Calculated properties

With r²SCAN with HSE06 band edges, we obtain for interstitial Ar in Al$_{7}$BN$_{8}$ (Cm) (an ordered alloy) (remark: the carriers may be the host's own; a lower state may be missing) a lowest thermodynamically stable charge state of -2 e. With HSE06, we obtain for interstitial Pd in ordered Mg$_{0.25}$Zn$_{0.75}$Se (P-43m) (an ordered alloy) (remark: a lower state may be missing; this method missed its lab check) a lowest thermodynamically stable charge state of 0.00 e. With DD-RSH-CAM, we obtain for Pt on Zn's site in MgZnSe2 (P-4m2) (an ordered alloy) a lowest thermodynamically stable charge state of -2 e.